Calculated properties

Task: estimate the HISS result for Sn5Pb3O12 [P1] (remark: doubtful: it includes the strain energy of another functional's geometry).
Answer: formation energy referenced to the P21/c phases of Pb2O3 and Sn2O3 72.48 meV per atom